First-principles data

Task: estimate the PBEsol result for triclinic Al5InP2As3Sb [P1, no. 1] (remark: doubtful: it includes the strain energy of another functional's geometry).
Answer: energy of mixing from Al6P2As3Sb and In6P2As3Sb in the Cm structure -2.720 meV/atom